vacuum-separated HfO2 (011) slab containing 12 cation layers and constructed from the monoclinic structure (space group P21/c), clean slab by r2SCAN+rVV10 (remark: not checked against measurements; the k-mesh can miss a band edge) => ionization energy averaged over both surfaces 6.34 eV, mean electron affinity of the two faces 1.85 eV, calculated VBM–CBM gap (counting any surface states) 4.50 eV
unsupported (101) nanosheet comprising 5 cationic layers of t-ZrO2 (P42/nmc), indices for (a, b, c) = (3.6, 3.6, 5.2) Å, 3 H2O(ads) per 45 Å² on each side by one-shot HSE06 on r2SCAN+rVV10 orbitals and geometries (remark: not checked against measurements; sensitive to the arrangement of H; the k-mesh can miss a band edge) => ionization energy averaged over both surfaces 7.25 eV, mean electron affinity of the two faces 1.27 eV, calculated VBM–CBM gap (counting any surface states) 5.98 eV
a free-standing (001) film of 6 cation layers cut from tetragonal (P42/nmc) Hf0.5Zr0.5O2, indexed on a 3.6 × 3.6 × 5.2 Å cell, Hf and Zr in alternate planes, 2×1 cell, bare by r2SCAN+rVV10 (remark: the same calculation in HSE06 missed its lab check; it may have no barrier to the lower form; only metastable; the k-mesh can miss a band edge) => ionisation potential from the bulk valence band maximum averaged over the two faces 8.22 eV